* beta-gallium oxide, Mg on the Ga site neighboring Si on the Ga site, charge 0, at a 6-fold site of Ga and a 4-fold site of Ga, C1 symmetry, local vibrational mode: the 3rd highest of 4, mainly a stretch of O-Si: r2SCAN (remark: its lab check passed, but had no case like this) isotope shift of the harmonic wavenumber (³⁰Si in place of ²⁸Si at the defect's Si) -7.7 cm-1, isotope shift of the harmonic wavenumber (¹⁸O in place of ¹⁶O at an O 1.65 Å from the defect's Si) -18.2 cm-1
* a-Ga-Zn-O (cation ratio Ga:Zn = 2:1), Zn atom (neighbours O at 1.88, 1.90 and 1.92 Å; nearest metal Ga at 2.69 Å; 3.62 Å from the defect) at an O vacancy holding one H (charge 0; as H on metal; the missing O was bonded to 3 Ga; nearest metals Ga at 2.2 Å, Ga at 2.3 Å, Ga at 2.4 Å, Ga at 2.7 Å and Zn at 3.0 Å): HSE06 on r2SCAN geometries (remark: not checked against measurements; a learned potential made the glass; the isotropic part lacks core polarization; this form is never the stable one in HSE06) isotropic ⁶⁷Zn hyperfine coupling 38.4 MHz, principal ⁶⁷Zn hyperfine value (smallest in size) 30.7 MHz, principal ⁶⁷Zn hyperfine value (middle in size) 33.3 MHz, principal ⁶⁷Zn hyperfine value (largest in size) 51.4 MHz
* an O vacancy with added 2 F near the interface of amorphous Al2O3 on amorphous InGaZn4O7, 1.0 Å into the amorphous InGaZn4O7 from interface 1: HSE06 (remark: one site in one model; a lower structure may be missing; not checked against measurements) binding energy (positive if bound) relative to 2 separate atoms of interstitial F 7.0 Å into the amorphous InGaZn4O7 (Fermi level at the VBM of amorphous InGaZn4O7) 0.76 eV, binding energy (positive if bound) relative to 2 separate atoms of interstitial F 7.0 Å into the amorphous InGaZn4O7 (Fermi level at mid-gap of amorphous InGaZn4O7) 0.76 eV
* hexagonal gallium nitride (space group P6_3mc, No. 186), substitutional Se on the N site at a pure-edge threading dislocation (b = a), Burgers vector 1/3⟨11-20⟩, line along [0001], glide plane (1-100), core structure: 5/7 ring, one defect per 10.4 Å of line: r2SCAN (remark: this method missed its lab check in Si) binding energy to the dislocation (positive if they attract, charge +1) 2.25 eV
* low-density amorphous structure of InGaZnO4 at 4.75 grams per cubic centimetre, H that isn't a hydroxyl's at an O vacancy holding one H (charge 0; with one electron trapped on metals): LAK on r2SCAN geometries (remark: not checked against measurements; a learned potential made the glass; such forms are almost never the stable ones; some sites may ionize in a larger cell; some sites have a separate and much higher structure than the next lower charge's) isotropic ¹H hyperfine coupling (mean over 25 sites) 37 MHz, isotropic ¹H hyperfine coupling (lowest of 25 sites) 2.0 MHz, isotropic ¹H hyperfine coupling (highest of 25 sites) 176 MHz, scatter (1σ) of the isotropic ¹H hyperfine coupling (over 25 sites) 47 MHz, isotropic ¹H hyperfine coupling (mean over the 5 sites where it's bonded to 2 In) 64 MHz
* unsaturated bond on a Ga atom bonded to three N atoms, close to the interface of HfO2 on GaN(0001), 0.7 Å into the GaN from interface 1, the Ga face, (0001), of GaN against HfO2, total charge 0, reaction: Ga• + H2O → Ga-OH + H: r2SCAN (remark: one path at one site in one model; the end was held apart, and is no minimum; the released atom ends up bonded, not free; a doubtful saddle; no saddle lies above both ends; the path dips below its start; the reactants have a lower arrangement; only H's modes are counted; not checked against measurements) zero-point correction to the forward barrier (with hydrogen) -0.181 eV, zero-point correction to the forward barrier (with deuterium) -0.128 eV, zero-point correction to the reverse barrier (with hydrogen) 0.000 eV, zero-point correction to the reverse barrier (with deuterium) 0.000 eV, zero-point correction to the reaction energy (with hydrogen) -0.181 eV, zero-point correction to the reaction energy (with deuterium) -0.128 eV
* zinc-blende Ge0.5Si0.5 (space group F-43m, No. 216), W on the Si site, ordered structure, charge state -1, 1 unpaired electron: r2SCAN + T-matrix (remark: not checked against measurements; leaves out scattering by the defect's spin or reorientation; the real, disordered material conducts heat much less well; the force constants are rough; sensitive to a small gap between the defect's levels) lowest resonant phonon-scattering frequency (sharp or broad, from the scattering phase shifts) 1.9 THz
* 2×2 In adatom structure of clean InN(0001), reaction Al(CH3)3(g) → Al(CH3)2* + CH3* (dissociative adsorption; Al(CH3)2 goes to the In rest atom and CH3 to the In adatom) at an adatom and the nearest rest atom (bare In and bare In), in-plane supercell area 1.30 nm²: transition-state theory on HSE06-D3(BJ)//r2SCAN+rVV10 (remark: r2SCAN+rVV10 missed its lab check on barriers; this method's largest rise lies between other states) log10 of the rate constant of crossing the barrier in s⁻¹ (from the adsorbed state, 400 °C) 12.2
* rutile tin dioxide (space group P4_2/mnm, No. 136), Zn on the Sn site, -1 charge state, S = 1/2, symmetry close to Cs: r2SCAN on HSE06 geometries net spin on all the O atoms 1.02 electrons, net spin on all the Sn atoms -0.02 electrons, net spin on all the Zn atoms 0.00 electrons
* hydroxylated (101) face of α-cristobalite SiO2 with 4.9 OH nm⁻² present as single silanols, band of the bend of OH bonded to Si (the 2nd highest in wavenumber of 3 such; 2 modes per cell) at the reacting site after the step Si-O-H* + HfCl4 → Si-O-HfCl3* + HCl (earlier: SiCl4 binds at O-H and loses Cl as HCl, then H2O replaces the grafted group's Cl with OH, releasing HCl (three times)), 1.6 nm² per periodic cell: PBEsol (remark: not checked against measurements; the product may have lower forms) infrared intensity (per cell, field normal to the surface) 55 km/mol
* ZB gallium arsenide, Ga-on-As antisite defect neighboring Zn on the Ga site, minimum-energy configuration at every charge state: HSE06 transition level above the valence band top at a hydrostatic volume change of -1.5% (0/-1) 0.333 eV, transition level above the valence band top at a hydrostatic volume change of +1.5% (0/-1) 0.341 eV, transition level above the valence band top at -2% biaxial strain in the (001) plane in the most favourable orientation (0/-1) 0.311 eV, transition level above the valence band top at +2% biaxial strain in the (001) plane in the most favourable orientation (0/-1) 0.240 eV, transition level above the valence band top at -1% strain under uniaxial stress along [110] in the most favourable orientation (0/-1) 0.276 eV, transition level above the valence band top at +1% strain under uniaxial stress along [110] in the most favourable orientation (0/-1) 0.327 eV
* cubic boron nitride, Co on the B site, charge -1, spin 3/2, about Td symmetry, nucleus: Co with 4 N at 1.82 Å, part of the defect and with the most spin: PBEsol on HSE06 geometries (remark: not checked against measurements) quadrupole coupling eQVzz/h of ⁵⁹Co 0.00 MHz
* bare AlN(10-10), surface Al atom (bonded to 3 N, and to O of the adsorbate; level with the adsorbate-free surface's top heavy atom; Al-N 1.78 to 1.91 Å, Al-adsorbate O 1.82 Å) beside intact adsorbed Mo(CO)6, coverage 1.08 per nm²: HSE06 ΔSCF on r2SCAN+rVV10 geometries (remark: its lab check passed, but had no case like this; a bond of the surface opens) core-level Al 2p3/2 binding-energy shift (relative to the substrate's own line) 0.08 eV
* a-HfO2 on a-In2O3, In atom (bonded to 4 O at 2.04 to 2.12 Å and 1 F at 2.21 Å; bonded to the added F; 0.7 Å into the amorphous HfO2 from the interface) at an O vacancy with added F (charge +1; 2.3 Å into the amorphous HfO2 from the interface) in a stack: HSE06 ΔSCF (remark: atoms' shifts narrowly missed their lab check; one small model of the interface) core-level In 3d binding-energy shift (relative to the same atom without the defect) 0.52 eV
* bare Al(111), band of the antisymmetric Mo-Cl stretch of Cl bonded to Al and Mo (mixed with the antisymmetric Al-Mo stretch of Mo bonded to four Al and four Cl; Al-Cl stretch of Cl bonded to Al and Mo; one mode per cell) at the reacting site after the step MoCl5 → MoCl4* + Cl*, 1.1 nm² cell: r2SCAN+rVV10 (remark: such values missed their lab check in r2SCAN+rVV10; the product may have lower forms) harmonic wavenumber 324 cm-1
* cubic ordered Mg0.125Zn0.875Se (space group F-43m, No. 216), Cr interstitial, ordered phase of the alloy, optimal growth conditions for incorporation, Cr chemical potential 0 eV relative to its elemental reference: r2SCAN with HSE06 band edges (remark: a lower state may be missing; not checked against measurements) formation energy with Fermi level at valence band top (charge +2) -0.51 eV, formation energy with Fermi level at valence band top (charge +1) 0.33 eV, formation energy with Fermi level in mid gap 1.58 eV
* hydrogen interstitial defect in a-In-W-O, In/W = 5/1, mean across sites: HISS (remark: a learned potential made the glass; leaves out levels buried in the valence band, so may be too shallow) filled Kohn-Sham level of H relative to the conduction band minimum (charge -1) -3.28 eV
* reaction HfCp2N* → HfCpN* + (Cp)* on Hf/N-terminated HfN(100): RPBE//rev-vdW-DF2 (remark: an adsorbate's ring lies on the surface, and has nearly left its metal) activation barrier from the adsorbed reactant 0.24 eV
* second intermediate in the aqueous cleavage of the Ge-N bond of GeF3-NHGe(OH)3 (a cluster model of the oxidised surface of a nitride of Ge) by water, 3 further explicit waters, in pure water, associative path; at this point: adduct: ωB97M-V/SMD//B3LYP-D4 Ge-N Wiberg bond order (bond to the leaving group) 0.81, intrinsic atomic orbital charge on the central Ge 1.81 e, intrinsic atomic orbital charge on the leaving N -1.09 e, Ge-O Wiberg bond order (new bond) 0.71
* SiF4/IrSi(011) (b < a < c setting, Si-terminated) with 5.1 Cl/nm² preadsorbed, slab cell with a surface area of 1.57 nm²: rev-vdW-DF2 net Bader charge on the adsorbate -0.04 e, work function change on adsorption 0.03 eV, highest harmonic wavenumber of the adsorbate 983 cm-1
* gaseous AlC10H17, the monomer of Al3(C5Me5)3H6, from the crystal with space group Pna21, 4 formula units per primitive cell: rev-vdW-DF2 dipole moment 2.30 D
* clean (-111) face of ZrO2 in the monoclinic phase, surface Zr atom (bonded to 6 O, and to N of the adsorbate; 0.9 Å below the adsorbate-free surface's top heavy atom; one of 2 alike) beside intact adsorbed SiH(NMe2)3, coverage 0.75 × 10¹⁴ cm⁻²: r2SCAN ΔSCF on r2SCAN+rVV10 geometries (remark: its lab check passed, but had no case like this; less sure, as electrons probably drifted into a level that the hole pulls down; less sure for a transition metal in a compound) core-level Zr 3d5/2 binding-energy shift (relative to the substrate's own line) -0.26 eV, final-state (screening) part of the Zr 3d5/2 shift (relative to the substrate's own line) -0.06 eV
* amorphous organosilicate dielectric (SiCOH) containing one -CH3 group per silicon atom (simulated as Si22C22O33H66), reaction Si-CH3 + HBr → Si-Br + CH4 of one molecule with one Si-CH3 bond, one representative site, d(Si–C) = 1.84 Å, attacked Si bound to 3 O + 1 C, leaving C to 3 H + 1 Si, ∠Si–C–X = 109°, 112°, 112°: transition-state theory on r2SCAN+rVV10 (remark: not checked against measurements; the glass is a bond-switching model; no tunnelling or back reaction) log10 of the prefactor in s⁻¹ (including the zero-point term, 900 °C) 12.5
* gas-phase dissociative ionization e⁻ + MoCl3(OEt) → MoCl3 + OEt⁺ (rearranged) + 2 e⁻: CCSD(T)//ωB97X-D3(BJ) (remark: not checked against measurements) thermochemical threshold energy at 0 K 9.70 eV
* aqueous cleavage of the Si-O bond of Si(CH3)2-O in the ring Si(CH3)2O(SiH2O) (a cluster model of a low-k organosilicate) by HF with H3O⁺, associative reaction path, 1 M etchant as a preformed complex, 3 added explicit waters: ωB97M-V/C-PCM//B3LYP-D4 (remark: this method missed its lab check; the change with temperature is unreliable) log10 of the Eyring rate per bond in s⁻¹ (80 °C, 1 mol/L of preassociated etchant) 3.0
* TiN/o-HfO2/TiN stack in short circuit ((001)-oriented Pca2_1 film, Ti-terminated (111) electrodes), 8 cation planes thick, rock-salt TiN strained to fit the film, abrupt single-domain model, polarization counted from cubic fluorite, with 1/2 F added for each outermost cation at its top interface, at the bottom electrode: PBEsol on r2SCAN+rVV10 geometries (remark: the same calculation in r2SCAN+rVV10 missed its lab check; includes any change in the interface's bonding) change in the electron barrier on polarization switching (pointing away from the electrode minus toward it) -0.21 eV
* the gas-phase protolysis SiBr3OH + H2O → SiBr2(OH)2 + HBr: r2SCAN-D4//ωB97X-D3(BJ) reaction enthalpy at 298 K -31.0 kJ/mol
* bixbyite indium oxide (space group Ia-3, No. 206), Pd on the In site, on In bonded to 6 O at 2.18 Å on average, magnetization 0 μB per cell at charge +1 and 1 μB per cell at charge 0: HSE06 (remark: such barriers missed their lab check, and real ones can be far lower) classical capture barrier from the configuration-coordinate curves (electron capture at charge +1) 0.16 eV
* the gas-phase ligand exchange SiH(N(CH3)2)3 + Zn(C2H5)2 → Si(CH2CH3)(N(CH3)2)3 + ZnH(C2H5): ωB97X-D3(BJ) reaction entropy at 298 K and 1 bar -18.6 J/(mol K), zero-point contribution to the reaction enthalpy -0.3 kJ/mol
* β-Si3N4(0001) surface terminated with 6.0 NH2 and 6.0 NH per nm², band of the bend of CH bonded to two C and Ru (mixed with the C-C stretch of CH bonded to two C and Ru; the 2nd highest in wavenumber of 4 such; 2 modes per cell) at the reacting site after the step N-H* + RuCp2 → N-Ru(C5H5)* + CpH, 1.5 nm² per periodic cell: HSE06-D3(BJ) (remark: such values missed their lab check in r2SCAN+rVV10; the product may have lower forms) harmonic wavenumber (intensity-weighted mean) 1072 cm-1
* reaction Ru(hfac)2(CO)2* → Ru(hfac)2(CO)* + CO* on Ru(0001) precovered with 12.6 Si per nm², 1.59 nm² cell, hfac: hexafluoroacetylacetonate: r2SCAN+rVV10//rev-vdW-DF2 (remark: the same calculation in rev-vdW-DF2 missed its lab check on clean surfaces' barriers; the layer has a lower arrangement that the search missed; the surface itself rearranges; the search may have missed a lower arrangement of the layer) energy of the transition state relative to the gas-phase reactant -0.44 eV
* W(110) (clean surface), Co atom (in C5H5Co; bonded to 5 C, and to 4 W of the surface) of the adsorbed product of the step Co(C5H5)(CO)* → Co(C5H5)* + CO* (earlier: CoCp(CO)2 dissociates at its bond to CO), coverage 0.88 × 10¹⁴ cm⁻²: r2SCAN+rVV10 (remark: the product may have lower forms) shortest bond length Co-C 2.07 Å, longest bond length Co-C 2.10 Å, shortest bond length Co-W (to the surface) 2.36 Å, longest bond length Co-W (to the surface) 2.80 Å, height above the adsorbate-free surface's top heavy atom 1.7 Å